Simulation summary

* freestanding Hf0.5Zr0.5O2 membrane with (100) faces and 6 cation layers, derived from the polar oIII polymorph (Pca2_1), polar axis along c, alternating Hf and Zr planes, 1 HF adsorbed per 26 Å² surface cell on each side: LDA on r2SCAN+rVV10 geometries (remark: not checked against measurements; the bare film is only metastable) reaction energy per HF taken up by the bare film (negative if exothermic) -2.788 eV